Simulation summary

We ran r2SCAN+rVV10 on m-phase ZrO2 (P21/c) containing lanthanum at 12.5% and tungsten at 6.25% of all cations (stress-free, one quasi-random Zr26La4W2O64 cell) (remark: the monoclinic phase is strongly distorted) and found that its lattice angle β is 96.6 deg and its cell volume normalized per cation site is 36.66 Å3.
When P21/c Hf0.25Zr0.75O2 with 6.25% of the cations replaced by Y, charge-balanced by O vacancies at 1.56% site concentration (stress-free, one quasi-random Zr23Hf7Y2O63 cell) is calculated with r2SCAN+rVV10, the lattice angle β is 99.2 deg and the cell volume normalized per cation site is 35.36 Å3.
We ran r2SCAN+rVV10 on m-phase HfO2 (P21/c) containing lanthanum at 9.38% and vanadium at 9.38% of all cations (stress-free, one quasi-random Hf26La3V3O64 cell) and found that its lattice angle β is 97.5 deg and its cell volume normalized per cation site is 35.16 Å3.
We ran r2SCAN+rVV10 on m-phase Hf0.5Zr0.5O2 (P21/c) containing lanthanum at 9.38% and vanadium at 9.38% of all cations (stress-free, one quasi-random Hf13Zr13La3V3O64 cell) and found that its lattice angle β is 97.4 deg and its cell volume normalized per cation site is 35.59 Å3.